DFT results

Calculations on CSi2 [Imma] with non-SCC DFTB (tight binding) (remark: doubtful: it relaxed to a cell whose proportions differ from the given one's by over 8%) yield a cell volume per atom of 15.4 Å³/atom. Calculations on the (110) surface plane of TiPdSi [No. 216] (10.3 Å thick film) with PET-OMat-S (machine-learned potential) yield an E_surf of 1.90 J m⁻². Calculations on Ge3Si [No. 186] with HSE06@PBE yield a calculated smallest direct gap of 0.910 eV. With DFT (PBEsol), we obtain for the (111) surface of L12 Fe3Pd [Pm-3m] (4.3 Å film) a DOS within ~0.2 eV of EF of 1.425 states/eV per atom, a spin polarization P close to the Fermi level of -68.26 % and a maximum local spin moment of 2.854 μ_B. With PBE+D3(BJ), we obtain for an isolated sheet of bismuth telluride (Bi2Te3) [No. 166] (2-layer-thick film) a cleavage energy of 0.47 J m⁻². Calculations on a sheet of 2H-MoTe2 [P63/mmc] (1 layer) with HSE06@PBE yield a VBM depth below vacuum of 4.97 eV. In experiments on MoTe2 (P63/mmc), the ionisation energy is 4.9 eV ((0001) face, photoemission). Calculations on an isolated sheet of SnGeSe4 [No. 10] (4-layer-thick film) with PBE+D3(BJ) yield an E_vac − E_CBM of 5.64 eV. Calculations on In2Al2As3Sb [No. 160] with DFT (PBEsol) yield a calculated highest occupied to lowest unoccupied eigenvalue gap of 0.000 eV. Calculations on C substituting for N (next to 3 In and 3 Sc) in Sc3InN4 [R-3m] (25% C) with DFT (PBEsol) (remark: doubtful) yield a total spin moment ms of the cell of 0.182 μ_B and a maximum local spin moment of 0.113 μ_B. Calculations on the (10-11) surface of BaGe3 [P63/mmc] (11.5 Å film) with DFT (PBE) yield a WF of 3.61 eV. With DFT (PBEsol), we obtain for the (11-20) surface plane of δ-tungsten mononitride [No. 187] (8.5 Å thick film) a DOS within ~0.2 eV of EF of 0.536 states/eV per atom. Calculations on the (001) surface plane of rock salt manganese(II) oxide (4.3 Å thick film) with SevenNet-0 (machine-learned potential) (remark: not the ground state) yield an E_surf of 0.51 J m⁻². Calculations on the (100) surface plane of TiTaSi2 [No. 71] (5.3 Å thick film) with DFT (PBEsol) yield an average distance from each atom to its closest neighbor of 2.563 Å, an extent of the slab's atomic coordinates along the surface normal of 3.656 Å and a minimum nearest-neighbour distance of 2.533 Å. With optB86b-vdW, we obtain for the (001) surface plane of silicon-III (hydrogen-terminated film, 6.7 Å thick) a VBM depth below vacuum of 4.55 eV. Calculations on neutral In_Al (next to 4 P) in In2Al2P3As [No. 25] (32-atom simulation cell) with r2SCAN meta-GGA yield a calculated widest band gap in the vicinity of the Fermi level of 1.730 eV and a calculated highest occupied to lowest unoccupied eigenvalue gap of 1.730 eV. Calculations on a sheet of GeS with DFT (PBE) yield a VBM depth below vacuum of 5.05 eV. Calculations on a neutral Nb vacancy in TiNbGe4 [Amm2] (30-atom cell) with DFT (PBE) yield a DOS within ~0.4 eV of EF of 0.405 states/eV per atom. With PET-OMAD-S (machine-learned potential), we obtain for In3Ga2P2As3 [No. 160] a frequency of the lowest Γ-point optical mode (negative values denote imaginary frequencies) of 33.59 cm-1. With DFT-LDA, we obtain for an isolated sheet of berndtite (tin disulfide) [No. 164] (2-layer-thick film) an E_vac − E_CBM of 5.44 eV. In the lab, SnS2 (P-3m1) shows an electron affinity of 4.16 eV (single crystal, 300 K, slight surface contamination, possible band bending, XPS and IPES). Calculations on an isolated sheet of WSSe [No. 8] (2-layer-thick film) with DFT (PBE) (remark: doubtful) yield an E_vac − E_CBM of 3.78 eV. Calculations on neutral Sb_In in InGaSb2 [No. 156] (36-atom cell, μi = μi(pure element)) with PBE+D3 (remark: doubtful: it includes the strain energy of another functional's geometry) yield a defect formation energy of 1.40 eV. With DFT-LDA, we obtain for a sheet of WSTe [R3m] (1 layer) (remark: doubtful) a VBM depth below vacuum of 6.00 eV. Calculations on an isolated sheet of niobium disulfide (NbS2) with r2SCAN meta-GGA yield a lattice constant a of 3.352 Å and a vertical height h between the lowest and highest atoms of 3.099 Å. Calculations on In2AlAs2Sb [No. 44] with DFT (PBEsol) (remark: doubtful: the gap is so narrow that the bands may be crossed or inverted) yield a calculated band gap Eg of 0.03 eV. With PET-OMAD-S (machine-learned potential), we obtain for Nb2AsP [No. 44] a cell volume per atom of 16.4 Å³/atom. With DFT-LDA, we obtain for Hg2ZnTe3 [No. 8] a calculated highest occupied to lowest unoccupied eigenvalue gap of 0.052 eV. Calculations on a sheet of NiSnO2Cl2 [Pmm2] (2 layers) with rev-vdW-DF2 (remark: doubtful) yield a WF of 4.77 eV. With DFT (PBEsol), we obtain for zinc metasilicate (ZnSiO3) [No. 12] a lattice constant a of 11.32 Å, a length of lattice vector b of 2.797 Å, a unit-cell parameter c of 5.952 Å, a density of 5.092 g/cm³, an average distance from each atom to its closest neighbor of 1.806 Å and a conventional-cell β of 101.8 degrees. Experiment gives ZnSiO3 (amorphous) a density of 3.86 g/cm³ (glass). Calculations on an isolated sheet of SnPtS2Se2 [No. 12] (1-layer-thick film) with rev-vdW-DF2 yield an E_vac − E_CBM of 4.93 eV. Calculations on the (100) surface of PtCdPb [P4/nmm] (14.2 Å film) with DFT (PBE) (remark: doubtful: the k-mesh, or the interpolation on it, may be too coarse) yield a density of states at the Fermi level of 0.481 states/eV per atom. Calculations on Zr2NiPtGe2 [No. 115] with DFT (PBE) yield a calculated band gap Eg of 0.55 eV. Calculations on Cd6Hg2MgZnTe10 [No. 6] with DFT (PBE) (remark: doubtful: the gap is so narrow that the bands may be inverted) yield a me* of 0.03 mₑ.